Calculated properties

a mean-field microkinetic model on optB88-vdW//rev-vdW-DF2 (worse than guessing on published processes) run on AB-type thermal ALD process for Ir on Ir(100) (A = [Ir(cod)(EtCp)], B = O2), doses: 10 Pa for 2 s then 100 Pa for 10 s, with 5 s purges, cod: 1,5-cyclooctadiene (remark: this model missed its lab check; the model has no sink for the precursor's carbon, so any that stays limits growth; no growth of Ir, with solid IrO2 favoured; that may be false, as this functional puts deposition too far uphill) finished: net growth per cycle (GPC) of Ir at 200 °C = 0.00 atoms/nm²
optB88-vdW//rev-vdW-DF2 run on cyclo[C(CCH3)CHCHCHCH]* → cyclo[C(CCH2)CHCHCHCH]* + H* on Co/Si-terminated CoSi2(110) (remark: not checked against measurements; the surface itself rearranges) finished: ΔE_rxn (species adsorbed separately) = 0.68 eV
RPBE run on 2H-tungsten diselenide, pair made of a substitutional oxygen impurity at the selenium site and a substitutional tantalum impurity at the tungsten site, 2H polytype, at the measured lattice, charge -1, Cs symmetry, local vibrational mode: the 2nd highest of 4 finished: ω_harm = 471 cm^-1
HSE06 on r2SCAN geometries run on amorphous oxide of In and Ga in the atomic ratio 1:5, Ga atom (bonded to 4 O; 1.91 Å from the defect) at an O vacancy (charge +2; the missing O was bonded to 3 Ga; nearest metals Ga at 1.9 Å, Ga at 1.9 Å, Ga at 2.0 Å, Ga at 3.5 Å and Ga at 3.6 Å) (remark: such values missed their lab check; a learned potential made the glass) finished: quadrupole interaction constant C_Q of the ⁷¹Ga nucleus = -18.3 MHz
RPBE//r2SCAN+rVV10 run on bare (001) face of tetragonal-phase SrTiO3, terminated by a SrO plane, etch step CCl4(g) → CCl3 (on 1 Sr) + Cl (on 2 Sr), where the CCl3 is held only through its Cl, with no bond from its C to the surface (CCl4 breaking its C-Cl bond), surface area of 1.21 nm² per cell (remark: not checked against measurements; a structure isn't fully relaxed; the path was followed in a higher electronic state) finished: reaction barrier with respect to the adsorbed reactant = 0.98 eV, energy of the transition state relative to the isolated reactants = 1.01 eV, barrier height for the reverse reaction = 0.11 eV, max_(i<j) (Ej − Ei) along the reaction path = 1.01 eV
rev-vdW-DF2 run on Ni-terminated δ-Ni2Si(100) with subsurface interstitial F, cell convention b < a < c, F, 1.9 nm⁻², most stable site located 2.15–4.3 Å under the surface (remark: this method missed its lab check on pure metals; the clean slab may be magnetic; metastable, as a structure with a displaced host atom lies lower) finished: absorption energy of fluorine with respect to gaseous HF minus half a molecule of H2 (negative values are exothermic) = 3.30 eV
r2SCAN-D4//ωB97X-D3(BJ) run on gas-phase abstraction Cu(dmap)2 + OH → Cu(CH3N(CH3)CH2C(CH3)O)(dmap) + H2O, dmap: 1-dimethylamino-2-propoxide (remark: the same calculation in ωB97M-V missed its lab check on transition metals' reaction enthalpies) finished: heat of reaction ΔH at 298 K = -179.4 kJ mol⁻¹
r2SCAN on r2SCAN+rVV10 geometries run on amorphous Ta2O5 with 4.7 OH groups/nm², C atom (in C8H20N2OTa; bonded to 2 H, N and C; C-N 1.46 Å, C-C 1.52 Å) of the adsorbed product of the step O-Ta(NtBu)(NEt2)2* + H2O → O-Ta(NtBu)(NEt2)(OH)* + HNEt2 (earlier: Ta(NtBu)(NEt2)3 binds at O-H and loses NEt2 as HNEt2), surface coverage 0.79 nm⁻² (remark: one small patch, and a learned potential made the glass; the surface is metastable, as it has a lower form; the product may have lower forms) finished: ground-state q_Bader(C) = 0.41 e, atoms-in-molecules (AIM) charge on C with the core vacancy present and its charge counted = -0.74 e, increase in the adsorbate's Bader electron population with the core hole (an overestimate of the charge transfer) = 0.09